In experiments on Sc2S3 (Fddd), the band gap is 2.8 eV. We ran HSE06 on orthorhombic Sc2S3 (Fddd, #70) and found that its theoretical band gap is 2.00 eV.
When rhombohedral LaCaPTe (R3m, #160) is calculated with HSE06, the volume is 29.9 Å³ per atom.
We ran SevenNet-l3i5 (machine-learned potential) on Y2PbC (P63/mmc) and found that its volume is 23.0 Å³ per atom.
When trigonal AlGaSb2 (P3m1, #156) is calculated with LDA, the hole mass (harmonic mean over directions) is 0.110 m_e.